short-circuited TiC(001)/BaTiO3(001)/TiC(001) heterostructure with BaTiO3 in the tetragonal P4mm phase, 17 cation planes thick, ending in BaO, rock-salt TiC strained to fit the film, abrupt single-domain model by PBEsol with a finer k-mesh on r2SCAN+rVV10 geometries (remark: the same calculation in HSE06 missed its lab check; the electrode is strained by up to 8.2%; carriers spilled into the film in r2SCAN+rVV10, so barriers and fields reflect a pinned band edge, not the interface) → electron Schottky barrier height with polarization pointing away from the interface -0.12 eV, conduction-band offset from the electrode Fermi level (P toward the interface) 0.07 eV, hole SBH at the interface on the tail side of the polarization vector 1.95 eV, Schottky barrier for holes ΦBp (P toward the contact) 1.77 eV
disordered RuO2 layer on Ru(0001), with 3.8 OH per nm² (a model of ruthenium's native oxide), reaction Ru(tmm)(CO)3 → Ru(CO)3* + tmm* (Ru(tmm)(CO)3 = tricarbonyl(trimethylenemethane)ruthenium), 1.57 nm² cell by r2SCAN+rVV10 (remark: not checked against measurements; one patch of a glass that a learned potential made) → ΔE_rxn (separated reactants → adsorbed products) -0.67 eV
rock salt-type Al0.75Sc0.25N:Ga (25% of cations), fully relaxed, single Al24Sc12Ga12N48 SQS by GGA-PBEsol (remark: the same calculation in r2SCAN+rVV10 missed its lab check) → relative energy (wurtzite phase = 0) 213.7 meV per formula unit
amorphous InGaZnO4 of low density (4.75 g/cm³), O atom (bonded to 1 In, 1 Ga and 1 Zn; to 1 In, 1 Ga and 2 Zn without the defect; 2.94 Å from the defect) at interstitial H (charge -1; as a hydroxyl; nearest metals Ga at 2.4 Å, Zn at 2.6 Å, In at 2.8 Å, Zn at 3.3 Å and Zn at 3.4 Å) by r²SCAN (remark: such values missed their lab check; a learned potential made the glass; metals trap two of the electrons, and in HSE06 such forms are almost never as stable as charge +1; includes a lasting rearrangement of the glass) → ¹⁷O quadrupolar coupling constant C_Q 4.81 MHz, EFG tensor asymmetry 0.49
breakdown of Ti(NH)Cl2 already adsorbed on N/Ti-terminated TiN(100) into TiCl2* and NH* by harmonic transition-state theory on r2SCAN+rVV10//rev-vdW-DF2 (remark: the same calculation in rev-vdW-DF2 missed its lab check on barriers; the barrier may be too low, as DFT didn't follow the whole path) → log10 of the forward rate constant in s⁻¹ at 200 °C -14.7, log10 of the forward rate constant in s⁻¹ at 300 °C -9.9, log10 of the forward rate constant in s⁻¹ at 400 °C -6.6, log10 of the reverse rate constant in s⁻¹ at 300 °C, per site at unit coverages 6.3
cubic Mo (space group Im-3m), off-center F_Mo defect, periodic simulation cell of 108 sites by r²SCAN → second principal value P2 of the elastic dipole tensor -2.1 eV, max. elastic dipole eigenvalue P_max -2.1 eV
F-covered InP(110) at a coverage of 10.9 F atoms/nm², starting from the clean surface, reaction HF(g) → F(surface) + 1/2 H2(g), 1.47 nm² supercell by RPBE//r2SCAN+rVV10 (remark: r2SCAN+rVV10 missed its lab check on metals; a rebuilt layer, which a real surface needn't reach) → mean energy change of the reaction on going from zero to this coverage -0.30 eV
surface dissociation step CCCC(ad) → 2 C2(ad) on IrAl(110), Al/Ir termination by harmonic transition-state theory on RPBE//rev-vdW-DF2 → log10 of the forward rate constant in s⁻¹ at 200 °C -1.9, log10 of the forward rate constant in s⁻¹ at 300 °C 0.7, log10 of the forward rate constant in s⁻¹ at 400 °C 2.5, log10 of the reverse rate constant in s⁻¹ at 300 °C, per site at unit coverages -4.1